| Formula | Space group | Case | Theory | Remark | Result |
|---|---|---|---|---|---|
| VPt2Ni2 | No. 12 | - | r2SCAN+rVV10 | - | density of states within about 0.2 eV of the Fermi energy 1.283 states/eV per atom |
| BaNbSbO6 | No. 8 | - | MS1 | doubtful: it includes the strain energy of another functional's geometry | E_form -2.42 eV per atom |
| CuAgGa4As2Te4 | No. 21 | - | PET-OMat-S (machine-learned potential) | - | mean atomic volume 27.8 Å³ per atom |
| Ba2HFCl2 | P-4m2 | - | optPBE-vdW | - | elastic stiffness constant C33 55.95 GPa; elastic stiffness constant C44 19.22 GPa; isotropic Poisson ratio (VRH) 0.291; longitudinal sound velocity vl (polycrystalline) 3.917 km s⁻¹; transverse elastic wave velocity in the polycrystal 2.126 km s⁻¹; θD^el 246.0 K |
| InGa4P2As3 | I-4m2 | - | MACE-MPA-0 (machine-learned potential) | - | lowest zone-centre optic mode frequency (negative when imaginary) 58.77 cm⁻¹ |
| Cu2CdSiTe2S2 | Fmm2 | - | r2SCAN | - | mean atomic volume 23.3 Å³ per atom |
| Ta3Co3Rh2 | No. 38 | - | HISS | - | mean atomic volume 13.7 Å³ per atom |
| VPt5 | No. 65 | on the lattice of TiPt5 | HSEsol | - | density of states within about 0.2 eV of the Fermi energy 0.583 states/eV per atom; spin polarization around the Fermi energy 23.94 %; maximum local spin moment 1.838 μ_B |